DFT results

r2SCAN meta-GGA gives the recoil ejection of F from the surface of fluorinated α-Al2O3(0001), with 5.1 terminal F and 5.1 bridging F per nm² (fluorine at the very top of the slab, attached through 1 F–Al bond, recoiling perpendicularly outward, 0 K, 1.37 nm² cell) a fluorine–aluminum bond length to the surface before the kick of 1.63 Å, a q(F) of the kicked atom (Bader partitioning, before recoil) of -0.83 e and an avg. Bader charge (bonded Al neighbors, pre-kick) of 2.50 e.